Simulation summary

compound & symmetry & system & theory & remark & net magnetization [μB per atom] \\
\hline
CrCo$_{5}$ & No. 65 & - & DFT (PBEsol) & doubtful & 0.60 \\
PuSi$_{2}$ & No. 65 & - & HSE06 hybrid DFT & doubtful: the cell isn't fully relaxed & 0.00 \\
Sr$_{2}$CaRuO$_{6}$ & No. 87 & - & DFT (PBEsol) & - & 0.20 \\
CoPd$_{5}$ & No. 155 & -3% biaxial strain in the (0001) plane & DFT-LDA & - & 0.60 \\
Ru4Co5Ni & P-6m2 & - & DFT (PBEsol) & - & 0.76 \\
Fe$_{3}$PtNi$_{4}$ & No. 12 & -1.5% biaxial strain in the (010) plane & DFT (PBEsol) & - & 1.39 \\
TiCo7 & Fm-3m & -0.75% biaxial strain in the (001) plane & r2SCAN meta-GGA & doubtful & 1.30 \\
Nb$_{2}$MoIrO$_{8}$ & No. 44 & - & HSE06 hybrid DFT & - & 0.08 \\
Co$_{2}$Al$_{2}$Cu & No. 160 & - & r2SCAN meta-GGA & - & 0.58 \\
MnSnF$_{6}$ & No. 2 & - & HSEsol & - & 0.00 \\
Fe$_{4}$Co$_{2}$PdNi & No. 99 & +2% uniaxial strain along [110] & vdW-DF & - & 1.93 \\
Mn5Rh & P4/mmm & - & MS2 & - & 3.35 \\
TaAlCo$_{3}$Cu & No. 160 & - & SOGGA & - & 0.25 \\
Mn$_{2}$Au$_{4}$Pd$_{3}$ & No. 12 & - & r2SCAN meta-GGA & not the ground state & 1.01 \\
FeCu$_{12}$In$_{3}$ & No. 123 & +4.5% uniaxial strain along [100], other dimensions held & HSE12s & - & 0.22 \\
Zr4CrN5 & R-3m & +3.6% uniaxial strain along [0001] & TASK & - & 0.24 \\
MoFeCoGe & F-43m & - & WC & - & 0.68 \\
VW$_{3}$O$_{8}$ & No. 71 & -1.2% uniaxial strain along [001] & DFT (PBEsol) & doubtful: the cell isn't fully relaxed & 0.00 \\
Fe3NiSi4 & R3 & - & rMS-RPBEl & - & 0.25 \\
Cr$_{2}$Ru$_{3}$Sn & No. 123 & - & WC & - & 0.32 \\
CsGdSe$_{2}$ & No. 194 & on the lattice of CsGdS2 & r2SCAN meta-GGA & - & 1.75 \\
In$_{2}$RuAlO$_{6}$ & No. 148 & on the lattice of Bi2RuAlO6 & DFT (PBEsol) & - & 0.10 \\
HfCuF$_{6}$ & No. 148 & - & optB88-vdW & - & 0.12 \\
Ba$_{2}$Fe$_{2}$O$_{7}$ & No. 227 & on the lattice of Ba2Ru2O7 & DFT (PBEsol) & - & 0.58 \\
MnGa2S4 & P-3m1 & - & HSE06 hybrid DFT & not the ground state & 0.71 \\
Li$_{4}$IrO$_{4}$ & No. 87 & - & HSE06 hybrid DFT & not the ground state & 0.33 \\
ZnCoS$_{2}$ & No. 115 & on the lattice of ZnCoSe2 & HSE12s & - & 0.00 \\
GdVO$_{4}$ & No. 13 & on the lattice of GdTaO4 & HSE06 hybrid DFT & - & 1.17 \\
CaNiO$_{2}$ & No. 123 & - & PBEsol+SOC & doubtful & 0.12 \\
Ruddlesden–Popper Sr$_{3}$Ru$_{2}$O$_{7}$ & No. 139 & - & HSE06 hybrid DFT & - & 0.33 \\
IrMn & No. 123 & +1.5% biaxial strain in the (001) plane & DFT (PBEsol) & - & 0.00 \\
NdSCl & P4/nmm & - & HSE06 hybrid DFT & - & 1.00 \\